Within DFT (PBEsol), ZrRh (Cmmm) is found to have a ΔH$_{f}$ of -0.75 eV/atom.
Within vdW-DF-cx, Ag2HgGeO4 (Ama2) (remark: doubtful: it includes the strain energy of another functional's geometry) is found to have a ΔH$_{f}$ of -0.73 eV/atom.